Calculated properties

We ran PBEsol on HSE06 geometries on V(N)-Mg(Al) in wurtzite AlN (charge +1, spin 1/2, about Cs symmetry, nucleus: Al with 4 N at 1.84 to 1.90 Å, 3.16 Å from the atom with the most spin) and found that its quadrupole coupling eQVzz/h of ²⁷Al is -4.26 MHz and its net spin on the atom (in its Voronoi cell) is 0.005 electrons.
When interstitial Ru in alpha-Al2O3 [R-3c] (charge 0, spin 1, about S6 symmetry, nucleus: Al with 6 O at 1.84 to 2.13 Å and 1 Ru at 2.20 Å, 2.2 Å from the atom with the most spin, mean of 2 alike) is calculated with DD-PBE0 on HSE06 geometries (remark: the ground state is unsure), the quadrupole coupling eQVzz/h of ²⁷Al is -10.1 MHz and the net spin on the atom (in its Voronoi cell) is -0.011 electrons.